First-principles data

## reaction Ru(Cp)* → Ru(cyclo[CCHCHCHCH])* + H* on Ru(0001) precovered with 3.9 O per nm², 1.02 nm² cell
harmonic transition-state theory on r²SCAN+rVV10//rev-vdW-DF2 results
remark: the same calculation in rev-vdW-DF2 missed its lab check on clean surfaces' barriers
log10 of the forward rate constant in s⁻¹ (200 °C): 3.1
log10 of the forward rate constant in s⁻¹ (300 °C): 4.6
log10 of the forward rate constant in s⁻¹ (400 °C): 5.7
log10 of the backward rate constant in s⁻¹ (300 °C, per site at unit coverages): 9.7

## reaction H$_{2}$O* + Cl* → HCl* + OH* on the Rh(111) surface
harmonic transition-state theory on optB88-vdW//rev-vdW-DF2 results
remark: the same calculation in rev-vdW-DF2 missed its lab check on barriers; only an estimate, as no saddle converged
log10 of the forward rate constant in s⁻¹ (200 °C, per site at unit coverages): -1.4
log10 of the forward rate constant in s⁻¹ (300 °C, per site at unit coverages): 0.9
log10 of the forward rate constant in s⁻¹ (400 °C, per site at unit coverages): 2.6
log10 of the backward rate constant in s⁻¹ (300 °C, per site at unit coverages): 12.0

## CCHC(a) → CHC(a) + C(a) on the iridium (211) surface
harmonic transition-state theory on RPBE//rev-vdW-DF2 results
log10 of the forward rate constant in s⁻¹ (200 °C): 1.5
log10 of the forward rate constant in s⁻¹ (300 °C): 3.6
log10 of the forward rate constant in s⁻¹ (400 °C): 5.0
log10 of the backward rate constant in s⁻¹ (300 °C, per site at unit coverages): -0.8

## bimolecular step Ti(CH$_{3}$CH(CH$_{2}$)CH$_{3}$)Br$_{3}$_ads + H_ads → TiBr$_{3}$_ads + CH$_{3}$CH(CH$_{3}$)CH$_{3}$_ads on the Al-terminated Al$_{3}$Ti(110) slab
harmonic transition-state theory on rev-vdW-DF2 results
remark: this method missed its lab check on barriers
log10 of the forward rate constant in s⁻¹ (200 °C, per site at unit coverages): 5.0
log10 of the forward rate constant in s⁻¹ (300 °C, per site at unit coverages): 6.5
log10 of the forward rate constant in s⁻¹ (400 °C, per site at unit coverages): 7.6

## N(CH$_{3}$)$_{2}$(ads) → CH$_{3}$NCH$_{2}$(ads) + H(ads) on the Mo(321) surface
harmonic transition-state theory on RPBE//rev-vdW-DF2 results
log10 of the forward rate constant in s⁻¹ (200 °C): 7.9
log10 of the forward rate constant in s⁻¹ (300 °C): 8.8
log10 of the forward rate constant in s⁻¹ (400 °C): 9.4
log10 of the backward rate constant in s⁻¹ (300 °C, per site at unit coverages): 6.4

## the reaction CH3CH2CH2CH3* → CH3CH2CH2CH2* + H* on Al/Ni-terminated NiAl(110)
harmonic transition-state theory on rev-vdW-DF2 results
remark: this method missed its lab check on barriers
log10 of the forward rate constant in s⁻¹ (200 °C): -0.8
log10 of the forward rate constant in s⁻¹ (300 °C): 1.4
log10 of the forward rate constant in s⁻¹ (400 °C): 3.0
log10 of the backward rate constant in s⁻¹ (300 °C, per site at unit coverages): 7.9
log10 of the reaction probability per collision from the gas (300 °C): -11.2

## surface reaction CH$_{3}$N(CH)CHCHN(CH$_{2}$)CH$_{2}$* → CH$_{3}$N(C)CHCHN(CH$_{2}$)CH$_{2}$* + H* on the Ni-terminated δ-Ni$_{2}$Si(100) surface (axes b < a < c)
harmonic transition-state theory on optB88-vdW//rev-vdW-DF2 results
remark: the same calculation in rev-vdW-DF2 missed its lab check on barriers
log10 of the forward rate constant in s⁻¹ (200 °C): 4.3
log10 of the forward rate constant in s⁻¹ (300 °C): 5.8
log10 of the forward rate constant in s⁻¹ (400 °C): 7.0
log10 of the backward rate constant in s⁻¹ (300 °C, per site at unit coverages): 8.6

## the reaction SiHCH3* → CH3* + SiH* on Si-terminated CoSi2(111)
harmonic transition-state theory on r²SCAN+rVV10//rev-vdW-DF2 results
remark: the same calculation in rev-vdW-DF2 missed its lab check on barriers
log10 of the forward rate constant in s⁻¹ (200 °C): -2.0
log10 of the forward rate constant in s⁻¹ (300 °C): 0.5
log10 of the forward rate constant in s⁻¹ (400 °C): 2.3
log10 of the backward rate constant in s⁻¹ (300 °C, per site at unit coverages): -0.2

## elementary step CH$_{2}$CHCCH* + * → CHCHCCH* + H* on θ-CuAl$_{2}$(001) with Al termination
harmonic transition-state theory on RPBE//rev-vdW-DF2 results
log10 of the forward rate constant in s⁻¹ (200 °C): 4.1
log10 of the forward rate constant in s⁻¹ (300 °C): 5.7
log10 of the forward rate constant in s⁻¹ (400 °C): 6.8
log10 of the backward rate constant in s⁻¹ (300 °C, per site at unit coverages): 8.1
log10 of the reaction probability per collision from the gas (300 °C): 0.0

## cyclo[CH(SiH)CHCHCHCH]* → cyclo[CH(Si)CHCHCHCH]* + H* on Ni/Si-terminated NiSi(111)
harmonic transition-state theory on r²SCAN+rVV10//rev-vdW-DF2 results
remark: the same calculation in rev-vdW-DF2 missed its lab check on barriers; the saddle is mainly another motion than the bond's breaking
log10 of the forward rate constant in s⁻¹ (200 °C): 8.0
log10 of the forward rate constant in s⁻¹ (300 °C): 9.1
log10 of the forward rate constant in s⁻¹ (400 °C): 9.8
log10 of the backward rate constant in s⁻¹ (300 °C, per site at unit coverages): 1.7

## dissociation of adsorbed SiCl$_{2}$F into SiCl$_{2}$* and F* on Si-terminated C54 TiSi$_{2}$(111)
harmonic transition-state theory on rev-vdW-DF2 results
remark: this method missed its lab check on barriers
log10 of the forward rate constant in s⁻¹ (200 °C): 8.1
log10 of the forward rate constant in s⁻¹ (300 °C): 8.9
log10 of the forward rate constant in s⁻¹ (400 °C): 9.4
log10 of the backward rate constant in s⁻¹ (300 °C, per site at unit coverages): 11.2

## the reaction TiHF3* → TiF3* + H* on Al-terminated γ-TiAl(110)
harmonic transition-state theory on RPBE//rev-vdW-DF2 results
remark: the saddle is mainly another motion than the bond's breaking
log10 of the forward rate constant in s⁻¹ (200 °C): 8.2
log10 of the forward rate constant in s⁻¹ (300 °C): 9.1
log10 of the forward rate constant in s⁻¹ (400 °C): 9.8

## the reaction CH2C(CH)OH* → CH2C(CH)O* + H* on Ni(111)
harmonic transition-state theory on r²SCAN+rVV10//rev-vdW-DF2 results
remark: the same calculation in rev-vdW-DF2 missed its lab check on barriers
log10 of the forward rate constant in s⁻¹ (200 °C): 4.5
log10 of the forward rate constant in s⁻¹ (300 °C): 6.0
log10 of the forward rate constant in s⁻¹ (400 °C): 7.1
log10 of the backward rate constant in s⁻¹ (300 °C, per site at unit coverages): 5.3

## surface reaction AlHI$_{2}$_ads → AlHI_ads + I_ads on CoAl(110), Al/Co termination
harmonic transition-state theory on RPBE//rev-vdW-DF2 results
remark: an adsorbate has partly split; the barrier may be too low, as DFT didn't follow the whole path
log10 of the forward rate constant in s⁻¹ (200 °C): 10.5
log10 of the forward rate constant in s⁻¹ (300 °C): 10.9
log10 of the forward rate constant in s⁻¹ (400 °C): 11.1

## surface reaction Al(CH$_{3}$)$_{3}$F_ads → Al(CH$_{3}$)$_{3}$_ads + F_ads on IrAl(110), Al/Ir termination
harmonic transition-state theory on optB88-vdW//rev-vdW-DF2 results
remark: the same calculation in rev-vdW-DF2 missed its lab check on barriers
log10 of the forward rate constant in s⁻¹ (200 °C): -5.5
log10 of the forward rate constant in s⁻¹ (300 °C): -2.2
log10 of the forward rate constant in s⁻¹ (400 °C): 0.1

## CH$_{2}$OH* → CHOH* + H* on the Si-terminated NiSi$_{2}$(111) surface
harmonic transition-state theory on r²SCAN+rVV10//rev-vdW-DF2 results
remark: the same calculation in rev-vdW-DF2 missed its lab check on barriers
log10 of the forward rate constant in s⁻¹ (200 °C): -2.6
log10 of the forward rate constant in s⁻¹ (300 °C): 0.0
log10 of the forward rate constant in s⁻¹ (400 °C): 1.9
log10 of the backward rate constant in s⁻¹ (300 °C, per site at unit coverages): 6.8